DFT results

Formula  Space group  System  Theory  Remark  Result
rubidium niobium chloride RbNbCl6  -  nanosheet  PBEsol  -  ionization potential 7.6 eV
intermetallic TiCu  R-3m, No. 166  -  PET-OMat-S (machine-learned potential)  without LO-TO splitting  top zone-centre optical mode 243 1/cm